Relaxed structures from a DFT study of these cases:
- (1-ethyl-1,4-cyclohexadiene)(ethylbenzene)ruthenium adsorbed on α-cristobalite SiO2(101) with 4.9 Si-H per nm²
- the reaction Si-H* + Ru(PhEt)(Et-chd) → Si-Ru(Et-chd)(PhEt·H)* (Ru(PhEt)(Et-chd) = (1-ethyl-1,4-cyclohexadiene)(ethylbenzene)ruthenium) on α-cristobalite SiO2(101) with 4.9 Si-H per nm²
- the reaction Ru(PhEt)(Et-chd) → Ru(PhEt)* + Et-chd (with further changes of bonds; Ru(PhEt)(Et-chd) = (1-ethyl-1,4-cyclohexadiene)(ethylbenzene)ruthenium) on α-cristobalite SiO2(101) with 4.9 Si-H per nm²
- the reaction Ru(PhEt)(Et-chd) → RuC16H22(H)* (in which its Ru-C bond parts, with what it took from the surface in brackets; Ru(PhEt)(Et-chd) = (1-ethyl-1,4-cyclohexadiene)(ethylbenzene)ruthenium) on α-cristobalite SiO2(101) with 4.9 Si-H per nm²
- the reaction Si-H* + Ru(PhEt)(Et-chd) → Si-Ru(PhEt)(Et-chd·H)* (Ru(PhEt)(Et-chd) = (1-ethyl-1,4-cyclohexadiene)(ethylbenzene)ruthenium) on α-cristobalite SiO2(101) with 4.9 Si-H per nm²

They can include metastable forms and reference structures, such as a clean host or a free molecule. Learned potentials proposed many of the starting structures, and made any amorphous part.

A slab (C16H38O56RuSi32), relaxed in r2SCAN+rVV10 with the first 40 atoms held:
143
Lattice="12.8567 0 0 -2.0524 12.6918 0 0 0 30" pbc="T T F"
H 7.08 2.814 6
H 3.353 5.987 6
H -0.375 9.16 6
H 8.755 12.333 6
H 1.73 0.184 6.474
H 10.859 3.357 6.474
H 7.132 6.53 6.474
H 3.405 9.703 6.474
O 5.86 1.102 7.332
O 2.133 4.275 7.332
O 11.262 7.448 7.332
O 7.535 10.621 7.332
Si 6.589 2.542 7.355
Si 2.862 5.715 7.355
Si -0.866 8.888 7.355
Si 8.264 12.061 7.355
Si 2.254 0.294 7.843
O 9.266 0.518 7.774
Si 11.383 3.467 7.843
O 5.539 3.691 7.774
Si 7.656 6.64 7.843
O 1.812 6.864 7.774
Si 3.929 9.813 7.843
O 10.942 10.037 7.774
O 0 2.816 7.898
O 9.129 5.989 7.898
O 5.402 9.162 7.898
O 1.675 12.335 7.898
Si 5.232 0.017 8.345
O 2.383 1.84 8.29
Si 1.505 3.19 8.345
O 11.512 5.013 8.29
Si 10.634 6.363 8.345
O 7.785 8.186 8.29
Si 6.907 9.536 8.345
O 4.058 11.358 8.29
O 7.806 2.577 8.414
O 4.078 5.75 8.414
O 0.351 8.923 8.414
O 9.48 12.096 8.414
Si 9.104 1.718 8.846
Si 5.377 4.892 8.844
Si 1.649 8.065 8.844
Si 10.778 11.239 8.841
O 10.408 2.674 8.864
O 6.68 5.848 8.866
O 2.954 9.018 8.867
O -0.774 12.192 8.867
O 5.277 0.651 9.831
O 1.541 3.817 9.834
O 10.694 6.982 9.836
O 6.888 10.168 9.839
O 8.909 1.115 10.325
O 5.185 4.291 10.329
O 1.444 7.467 10.328
O 10.567 10.641 10.324
Si 4.801 0.321 11.338
O 0.293 2.035 11.29
Si 1.007 3.484 11.317
O 9.419 5.217 11.292
Si 10.153 6.655 11.317
O 2.03 11.562 11.31
O 5.716 8.437 11.402
Si 6.424 9.895 11.366
Si 9.529 1.236 11.812
O 3.716 1.434 11.804
Si 5.814 4.421 11.81
O -0.055 4.608 11.778
O 3.564 6.931 11.827
Si 2.086 7.579 11.805
O 9.094 7.786 11.753
O -0.137 10.119 11.777
Si -1.619 10.753 11.787
O 11.008 0.572 11.859
O 7.283 3.755 11.877
O 5.414 11.002 11.933
O 9.698 2.79 12.249
Si 12.512 0.953 12.314
Si 8.798 4.13 12.319
O 5.956 5.966 12.263
Si 5.053 7.309 12.347
O 2.22 9.116 12.286
O 7.73 9.917 12.326
Si 1.354 10.482 12.301
O -1.506 12.292 12.275
O 6.016 0.37 12.381
O 2.227 3.517 12.374
O 11.362 6.689 12.391
Si 3.534 2.676 12.828
O 4.835 3.639 12.829
Si -0.191 5.833 12.833
O 1.128 6.769 12.822
Si 8.978 9.012 12.804
O 10.322 9.916 12.82
O 8.58 0.488 12.853
Si 5.206 12.21 13.053
H 12.537 1.5 13.682
H 8.825 4.664 13.692
H 5.008 7.766 13.746
H 1.297 11.02 13.669
H 3.326 2.204 14.203
H -0.377 5.332 14.199
H 8.767 8.505 14.164
H 6.363 2.083 14.267
H 7.768 11.493 14.298
H 6.28 9.451 14.357
H 4.269 10.689 14.422
H 4.708 0.235 14.48
H 10.366 11.33 14.853
C 6.467 10.037 15.243
C 7.38 11.13 15.243
C 5.437 0.408 15.259
C 6.238 1.693 15.276
Ru 5.124 11.739 15.317
H 8.487 1.636 15.457
H 10.985 0.572 15.611
H 1.929 10.895 15.71
H -1.547 12.559 15.698
C 7.559 1.237 15.85
C 10.517 11.818 15.816
H 5.765 2.486 15.879
C 9.224 12.473 16.31
C 8.103 11.485 16.423
C 3.341 12.322 16.419
C 6.05 9.557 16.518
H 10.857 11.059 16.523
H 5.295 8.781 16.57
C 2.3 11.272 16.665
C 7.532 0.5 17.018
H 0.668 12.667 16.998
H 2.756 10.424 17.188
H 11.45 0.254 17.281
C 1.144 11.825 17.505
C 6.184 0.157 17.607
H 8.437 0.298 17.576
C 7.753 10.908 17.619
C 6.662 10.011 17.669
H 0.387 11.059 17.675
H 5.684 1.027 18.065
H 4.223 12.081 18.378
H 8.274 11.178 18.531
H 1.495 12.173 18.478
H 6.336 9.624 18.628
